Calculated properties

formula  system  functional  remark  result
HCl/InP(110) (0.7 molecules nm⁻² adsorbed on the clean surface)  lateral cell area of 1.47 nm²  r2SCAN+rVV10  -  avg. Bader partial charge, added Cl on 1 In -0.64 e; average Cl–In distance for added Cl with 1 bonded In neighbours 2.378 Å
OH-terminated α-cristobalite SiO2(101) (4.9 single Si-OH per nm²) after uptake of 1.2 HCl per nm²  lateral cell area of 1.63 nm²  r2SCAN+rVV10  -  avg. Bader partial charge, added Cl on 1 Si -0.79 e; average Cl–Si distance for added Cl with 1 bonded Si neighbours 2.039 Å
bixbyite-type Y2O3(111) with 6.2 HF per nm² adsorbed on the clean surface  lateral cell area of 1.94 nm²  r2SCAN+rVV10  a rebuilt layer, which a real surface needn't reach  avg. Bader partial charge, added F on 3 Y -0.85 e; average F–Y distance for added F with 3 bonded Y neighbours 2.405 Å
hydroxylated (-111) surface of monoclinic HfO2 (2.3 μ1-OH and 2.3 bridging OH per nm²) with 3.1 HCl per nm² adsorbed  lateral cell area of 1.31 nm²  r2SCAN+rVV10  a rebuilt layer, which a real surface needn't reach  avg. Bader partial charge, added Cl on 1 Hf -0.72 e; average Cl–Hf distance for added Cl with 1 bonded Hf neighbours 2.562 Å
hydroxylated monoclinic ZrO2(-111) surface bearing 4.5 bridging OH/nm², after 0.8 OH/nm² were substituted by Br  lateral cell area of 1.33 nm²  r2SCAN+rVV10  -  avg. Bader partial charge, added Br on 1 Zr -0.72 e; average Br–Zr distance for added Br with 1 bonded Zr neighbours 2.780 Å
initially bare Al(111), after adsorbing 14.5 H per nm²  0.83 nm² cell  r2SCAN+rVV10  a rebuilt layer, which a real surface needn't reach  avg. Bader charge of added H (bonded to 2 Al, ≥1 of them > 0.6 Å above it) -0.84 e; average H-Al bond length for added H bonded to 2 Al (at least one of them more than 0.6 Å above the H) 1.762 Å
initially bare Si0.5Ge0.5(100), with buckled dimers (p(2×2)), after adsorbing 1.6 Br per nm²  lateral cell area of 1.23 nm²  r2SCAN+rVV10  one random arrangement of the alloy  avg. Bader partial charge, added Br on 1 Si -0.70 e; average Br–Si distance for added Br with 1 bonded Si neighbours 2.253 Å
partially F-substituted Si(100)-(2×1):Cl (one Cl per dimer atom, 5.1 Cl nm⁻² exchanged for F)  lateral cell area of 1.18 nm²  r2SCAN+rVV10  -  avg. Bader partial charge, added F on 1 Si -0.87 e; average F–Si distance for added F with 1 bonded Si neighbours 1.602 Å
restructured, hydroxylated h-La2O3(0001) surface bearing OH, after OH-to-F exchange at 0.8 sites per nm²  lateral cell area of 1.20 nm²  r2SCAN+rVV10  -  avg. Bader partial charge, added F on 3 La -0.83 e; average F–La distance for added F with 3 bonded La neighbours 2.503 Å
initially bare amorphous InGaZnO4, after replacing 3.4 O per nm² by 2 Br each  1.16 nm² cell  r2SCAN+rVV10  a rebuilt layer, which a real surface needn't reach; one patch of a glass that a learned potential made  avg. Bader partial charge, added Br on 1 Ga -0.51 e; average Br–Ga distance for added Br with 1 bonded Ga neighbours 2.278 Å
HBr/MgO(100) (8.5 molecules nm⁻² adsorbed on the clean surface)  lateral cell area of 1.41 nm²  r2SCAN+rVV10  a rebuilt layer, which a real surface needn't reach  avg. Bader partial charge, added H on 1 O 0.58 e; average H–O distance for added H with 1 bonded O neighbours 0.972 Å
initially unpassivated AlN(10-10) with hydrogen adsorbed to an areal density of 6.5 atoms/nm²  lateral cell area of 0.93 nm²  r2SCAN+rVV10  -  avg. Bader partial charge, added H on 1 Al -0.77 e; average H–Al distance for added H with 1 bonded Al neighbours 1.596 Å
F-substituted bixbyite In2O3(111) (initially bare, 10.1 O nm⁻² replaced, 2 F for each)  lateral cell area of 1.78 nm²  r2SCAN+rVV10  a rebuilt layer, which a real surface needn't reach  avg. Bader partial charge, added F on 3 In -0.77 e; average F–In distance for added F with 3 bonded In neighbours 2.247 Å
w-ZnO(10-10) (wurtzite) following HCl adsorption on the clean surface to θ = 4.5 nm⁻²  lateral cell area of 1.34 nm²  r2SCAN+rVV10  -  avg. Bader partial charge, added H on 1 O 0.61 e; average H–O distance for added H with 1 bonded O neighbours 0.977 Å
initially bare Pd(110), after adsorbing 4.7 Cl per nm²  0.86 nm² cell  r2SCAN+rVV10  its electronic state is in doubt; r2SCAN+rVV10's magnetism here may be an artefact  avg. Bader partial charge, added Cl on 2 Pd -0.42 e; average Cl–Pd distance for added Cl with 2 bonded Pd neighbours 2.400 Å
Cu(100) slab, initially bare, with N surface coverage of 3.9 atoms per square nanometre  lateral cell area of 1.01 nm²  r2SCAN+rVV10  -  avg. Bader partial charge, added N on 5 Cu -1.23 e; average N–Cu distance for added N with 5 bonded Cu neighbours 1.913 Å